Within DFT-PBE, PtPdTe2Se2 (space group Pm) (at 0.5 GPa) is found to have a longest Se–neighbour distance in the first coordination sphere of 2.661 Å and a volume change of -1.007 %.